We ran PBE0-D3(BJ)//ωB97X-D3(BJ) on the gas-phase dissociative electron attachment e⁻ + GeCl3(OiPr) → GeCl2(OiPr) + Cl⁻ (remark: not checked against measurements) and found that its thermodynamic energy threshold E<sub>thr</sub> at 0 K is 0.28 eV. When the dissociative ionization channel e⁻ + InH<sub>3</sub>(C<sub>2</sub>H<sub>4</sub>)(g) → InH<sub>3</sub>⁺(g, loosely bound fragments) + C<sub>2</sub>H<sub>4</sub>(g) + 2 e⁻ is calculated with ωB97M-V//ωB97X-D3(BJ) (remark: not checked against measurements), the thermodynamic energy threshold E<sub>thr</sub> at 0 K is 9.98 eV. When the gas-phase dissociative electron attachment e⁻ + tBuOH → (CH3)2COH + CH3⁻ (parent molecule: tert-butanol) is calculated with B2GP-PLYP-D3(BJ)//ωB97X-D3(BJ) (remark: not checked against measurements), the thermodynamic energy threshold E<sub>thr</sub> at 0 K is 3.55 eV. When the gas-phase dissociative electron attachment e⁻ + AlMe2(NH3) → AlMe(NH3) + CH3⁻ is calculated with PBE0-D3(BJ)//ωB97X-D3(BJ) (remark: not checked against measurements), the thermodynamic energy threshold E<sub>thr</sub> at 0 K is 2.44 eV.